Simulation summary

When orthorhombic ordered Ge$_{0.875}$Si$_{0.125}$ in Amm2 ([001]–[100] shear strain: +4.5%) is calculated with r2SCAN meta-GGA, the strain energy is 9.781 meV atom⁻¹ and the shear component of the stress tensor is 3.074 GPa.
We ran MS2 on hexagonal gadolinia and found that its largest local magnetic moment (spin contribution) is 6.822 μ_B.
We ran DFT (PBEsol) on monoclinic ordered MgSn$_{0.5}$Ge$_{0.5}$N$_{2}$ in Pc (uniaxial strain ε = +1% along [001]) and found that its volume is 13 Å³/atom.
When Na6MnCl8 in Fm-3m is calculated with PBE0, the largest local magnetic moment (spin contribution) is 4.488 μ_B.
When YScGa4N6 in Cm (+1.6% biaxial strain in the (100) plane) is calculated with DFT-LDA, the directionally averaged hole effective mass (harmonic mean) is 1.335 m0.
When rhombohedral RbAuC$_{2}$N$_{2}$ in R$\bar{3}$ is calculated with SevenNet-0 (machine-learned potential), the G$_{VRH}$ is 2.99 GPa, the Young's modulus E in the Hill approximation is 7.99 GPa, the C$_{11}$ is 10.37 GPa, the C$_{12}$ is 3.76 GPa, the C$_{13}$ is 8.41 GPa and the C$_{33}$ is 24.52 GPa.
When rhombohedral PtAgCu$_{2}$ in R$\bar{3}$m is calculated with EAM (force field), the C$_{44}$ is 36.02 GPa, the Poisson's ratio (Hill) is 0.345, the polycrystalline longitudinal sound velocity is 3.769 km/s, the aggregate shear-wave velocity V$_{S}$ is 1.834 km/s and the Debye temperature Θ$_{D}$ from the average sound velocity is 255.3 K.
We ran AM05 on C15 ZrV$_{2}$ (biaxially strained by +1% in the (110) plane) and found that its mean density of states in a window of roughly ±0.2 eV centred on E$_{F}$ is 1.905 states/eV per atom.